Simulation summary

[LDA] Fe2CoNi [R3m]: density of states within about 0.2 eV of the Fermi level = 1.240 states/eV per atom, mean Fermi velocity = 2.251 10⁵ m/s, spin polarisation near the Fermi level = -55.67 %, largest spin moment on one atom = 2.476 μB
[SevenNet-0 (machine-learned potential)] Ba6Ru2N6O [R-3, #148]: volume = 22.4 Å³/atom
[HSE06] KYTe2 [R-3m], (10-10) surface, 7.7 Å film: electron affinity = 3.82 eV
[HSE06] Sr2NbN3 [C2/c, #15], Hf substituting for Nb (Hf_{Nb}), 1/4 substitution: lattice constant a = 6.035 Å, lattice constant b = 11.25 Å, lattice constant c = 12.65 Å, mean distance from the doped site to its 4 nearest neighbours = 2.038 Å, change in volume per atom = 1.387 %
[BEEF-vdW] VNiSi(010) surface [Pnma, #62], 7.0 Å thick (remark: doubtful: it includes the strain energy of another functional's geometry): surface energy = 2.65 J/m2
[HSE06] BaMoF6(11-20) surface [R-3, #148], 15.9 Å thick: net moment = 0.25 μB/atom
[AM05] TiGeN2O(010) surface [Cc, #9], 12.0 Å thick: ionization energy = 5.00 eV
[r2SCAN] Zn2Cr3GaSe8 [R-3m], neutral Se vacancy (next to 2 Cr, 1 Ga and 1 Zn), 28-atom cell, from the pure elements (remark: not the ground state): defect formation energy = 3.00 eV
[r2SCAN+SOC] Ti3Pt3Ge2Si [Imm2, #44] (remark: doubtful: it includes the strain energy of another functional's geometry): energy of formation = -1.01 eV/atom
[PBEsol] InBiTe2 [R-3m]: lowest optical phonon at the zone centre (negative if imaginary) = 54.91 cm⁻¹
[HSE06] AgAsO3(110) surface [C2/m, #12], 8.2 Å thick: calculated band gap = 2.94 eV
[HSE06] Pd2Te3 [R-3c, #167], Br substituting for Te (Br_{Te}), 1/18 substitution: density of states within about 0.4 eV of the Fermi level = 0.434 states/eV per atom
[HSE12s+SOC] ordered In0.5Ga0.5AlO3(001) surface [C2/c, #15], 5.2 Å thick (remark: doubtful: it includes the strain energy of another functional's geometry): surface energy = 1.20 J/m2
[r2SCAN] Pt3AuAs8 [R-3, #148], neutral As vacancy (V_{As}) (next to 1 As, 1 Au and 2 Pt), 24-atom supercell: mean outward shift of the defect site's first shell of neighbours = -0.074 Å, largest shift of a host atom = 0.348 Å
[r2SCAN] ordered TiTa0.5Nb0.5O4 [Immm, #71]: net moment = 0.17 μB/atom
[r2SCAN+SOC] ordered Ta0.5Nb2.5Ir [P-4m2, #115], Hf substituting for Nb (Hf_{Nb}) (site 2 of 2), 1/20 substitution: density of states within about 0.4 eV of the Fermi level = 0.620 states/eV per atom